A Cl atom (in BClH2N; bonded to B) of the adsorbed product of the step O-BCl2* + NH3 → O-BCl(NH2)* + HCl (earlier: BCl3 binds at O-H and loses Cl as HCl) on (101)-oriented α-cristobalite SiO2 with a single-silanol surface concentration of 4.9 × 10¹⁴ cm⁻² (surface coverage 0.61 nm⁻²) was studied in r2SCAN+rVV10 (remark: the product may have lower forms), where its Cl-B bond distance equals 1.79 Å and its z − z(top heavy atom of the adsorbate-free surface) equals 1.5 Å. Within r2SCAN+rVV10, a Cl atom (in BCl2; bonded to B; one of 2 alike) of the adsorbed product of the step O-H* + BCl3 → O-BCl2* + HCl on dimerized Ge(100) (2×1) fully covered by OH/H pairs, one per dimer, with the OH groups in line along one side of the row (surface coverage 0.78 nm⁻²) (remark: the product may have lower forms) is found to have a Cl-B bond distance of 1.77 Å and a z − z(top heavy atom of the adsorbate-free surface) of 2.1 Å. A Cl atom (in BCl2; bonded to B, and to Ru of the surface; one of 2 alike) of reacted BCl3 (split into BCl2 (on Ru) and Cl (on Al and Ru)) on pristine RuAl(110) (surface coverage 1.00 nm⁻²) was studied in r2SCAN+rVV10 (remark: other products may be lower), where its Cl-B bond distance equals 1.87 Å, its d(Cl–Ru_surf) equals 2.53 Å and its z − z(top heavy atom of the adsorbate-free surface) equals 2.6 Å. A Cl atom (bonded to B) of intact adsorbed BCl3 on amorphous InGaZnO4 with 6.9 OH groups/nm² (surface coverage 0.86 nm⁻²) was studied in r2SCAN+rVV10 (remark: one small patch, and a learned potential made the glass; the surface is metastable, as it has a lower form; a bond of the surface opens), where its Cl-B bond distance equals 1.82 Å and its z − z(top heavy atom of the adsorbate-free surface) equals 1.3 Å. Within r2SCAN+rVV10, a Cl atom (in BCl2; bonded to B; one of 2 alike) of reacted BCl3 (split into BCl2 (on Si) and Cl (on Si)) on bare Si(100), with buckled dimers (p(2×2)) (coverage 0.85 per nm²) (remark: other products may be lower) is found to have a Cl-B bond distance of 1.74 Å and a z − z(top heavy atom of the adsorbate-free surface) of 2.6 Å. Within r2SCAN+rVV10, a Cl atom (bonded to B, and to Mg of the surface; one of 3 alike) of intact adsorbed BCl3 on bare MgO(100) (coverage 0.71 per nm²) (remark: a bond of the surface opens) is found to have a Cl-B bond distance of 1.89 Å, a d(Cl–Mg_surf) of 2.71 Å and a z − z(top heavy atom of the adsorbate-free surface) of 2.7 Å. A Cl atom (bonded to B, and to Cu of the surface; one of 3 alike) of intact adsorbed BCl3 on uncovered (111) face of copper (surface coverage 1.14 nm⁻²) was studied in r2SCAN+rVV10, where its Cl-B bond distance equals 1.87 Å, its d(Cl–Cu_surf) equals 2.45 Å and its z − z(top heavy atom of the adsorbate-free surface) equals 2.5 Å. A Cl atom (bonded to B) of intact adsorbed BCl3 on clean (-111) face of HfO2 in the monoclinic phase (surface coverage 0.76 nm⁻²) was studied in r2SCAN+rVV10, where its Cl-B bond distance equals 1.80 Å and its z − z(top heavy atom of the adsorbate-free surface) equals 2.6 Å. Within r2SCAN+rVV10, a Cl atom (bonded to B; accepting an H bond from O; one of 3 alike) of intact adsorbed BCl3 on amorphous Al2O3 with 7.2 OH groups/nm² (surface coverage 0.90 nm⁻²) (remark: one small patch, and a learned potential made the glass; the surface is metastable, as it has a lower form; a bond of the surface opens) is found to have a Cl-B bond distance of 1.85 Å, a H···A hydrogen-bond length (accepted from O) of 2.43 Å and a z − z(top heavy atom of the adsorbate-free surface) of 1.6 Å.